{"formula": "a-GaZnO (Ga:Zn = 1:1)", "case": "Ga atom (bonded to 4 O; 3.06 Å from the defect) at an O vacancy (charge +2; the missing O was bonded to 1 Ga and 2 Zn; nearest metals Zn at 2.5 Å, Zn at 2.5 Å, Ga at 2.8 Å, Ga at 3.1 Å and Ga at 3.4 Å)", "xc": "DFT-r2SCAN", "remark": "such values missed their lab check; a learned potential made the glass; includes a lasting rearrangement of the glass", "⁷¹Ga QCC (C_Q) [MHz]": -18.5, "EFG asymmetry parameter η": 0.75}
{"formula": "a-Ga2O3", "case": "Ga atom (bonded to 5 O; 3.41 Å from the defect) at interstitial H (charge -1; as H on metal; nearest metals Ga at 1.5 Å, Ga at 2.6 Å, Ga at 3.4 Å, Ga at 3.4 Å and Ga at 3.5 Å)", "xc": "LAK on r²SCAN geometries", "remark": "such values missed their lab check; a learned potential made the glass; usually not the lowest form at this charge", "⁷¹Ga QCC (C_Q) [MHz]": -20.1}
{"formula": "a-InGaO (In:Ga = 1:5)", "case": "Ga atom (bonded to 5 O at 1.82 to 2.15 Å), defect-free, melt-quenched sample 4", "xc": "r²SCAN with semicore states", "remark": "such values missed their lab check; a learned potential made the glass", "⁷¹Ga QCC (C_Q) [MHz]": -28.2}
{"formula": "a-GaZnO (Ga:Zn = 5:1)", "case": "Ga atom (bonded to 5 O at 1.83 to 2.03 Å), defect-free, melt-quenched sample 5", "xc": "LAK on r²SCAN geometries", "remark": "such values missed their lab check; a learned potential made the glass", "⁷¹Ga QCC (C_Q) [MHz]": 18.0}